Crystal	Symmetry	System	Functional	Remark	Energy relative to the Cm order [meV/atom]
monoclinic Zn₃Mg₄O₇	C2/m, no. 12	ordered, space group C2/m, 52% unlike pairs	PBEsol	-	-1.300
SnGeSi6	P1	P1 order with 56% unlike pairs	GFN1-xTB (tight binding)	-	9.872
triclinic AlGaAs₂	P1, no. 1	P1 ordering	r2SCAN	-	-0.021
triclinic AlGa₃InN₅	P1, no. 1	ordered, space group P1, 60% unlike pairs	PBE	-	11.14
monoclinic Al₂GaSb₃	Cc, no. 9	-	HSE06	doubtful: it includes the strain energy of another functional's geometry	-0.139
InGaAlSb3	P1	P1 order with 56% unlike pairs	B3LYP	doubtful: it includes the strain energy of another functional's geometry	0.246
triclinic Sn₂Sb₂Te₅	P1̄, no. 2	ordered, space group P1̄, 39% unlike pairs	MS2	doubtful: it includes the strain energy of another functional's geometry	5.598
monoclinic In₅NP₃As	Cc, no. 9	ordered, space group Cc, 47% unlike pairs	PBE	-	-0.027
triclinic Nb₂Ta₂HfC₅	P1, no. 1	P1 ordering	r2SCAN+SOC	doubtful: it includes the strain energy of another functional's geometry	-2.857
monoclinic Mg₂BrCl₃	Pm, no. 6	-	MACE-MPA-0+D3(BJ) (machine-learned potential)	-	-0.285
ZnCd3S3Se	P1	P1 order with 42% unlike pairs	LDA	doubtful: it includes the strain energy of another functional's geometry	-6.361
triclinic Nb₃TaP₄	P1, no. 1	ordered, space group P1, 38% unlike pairs	MACE-MPA-0 (machine-learned potential)	-	0.100
triclinic Ge₂BiSbTe₅	P1, no. 1	ordered, space group P1, 56% unlike pairs	PBE0	doubtful: it includes the strain energy of another functional's geometry	-9.798
Al2PAs	R3m	-	GFN1-xTB (tight binding)	-	1.894
orthorhombic Al₂GaP₃	Cmc2₁, no. 36	ordered, space group Cmc21, 33% unlike pairs	PBE+D3	doubtful: it includes the strain energy of another functional's geometry	-0.401
monoclinic Ga₃PAs₂	Cm, no. 8	Imm2 ordering	PBEsol	-	-2.094
triclinic GeSiN₂O	P1, no. 1	ordered, space group P1, 71% unlike pairs	PBE	doubtful: it includes the strain energy of another functional's geometry	-2.263
triclinic AlGa₂InSb₄	P1, no. 1	ordered, space group P1, 56% unlike pairs	PBEsol	-	0.807
monoclinic Ga₃P₂As	Cc, no. 9	-	PBE	-	-2.260
tetragonal Sn₅Ge₃O₈	P4mm, no. 99	ordered, space group P4mm, 33% unlike pairs	optB86b-vdW	doubtful: it includes the strain energy of another functional's geometry	0.821
monoclinic Y₂GeSiO₇	C2/m, no. 12	ordered, space group C2/m, 100% unlike pairs	PBEsol	-	0.381
triclinic Zn₃CdO₄	P1, no. 1	ordered, space group P1, 42% unlike pairs	WC	-	-0.005
tetragonal InScN₂	P4/mmm, no. 123	-	WC	doubtful: it includes the strain energy of another functional's geometry	17.34
trigonal ZnMgO₂	P3m1, no. 156	-	PBE	-	1.485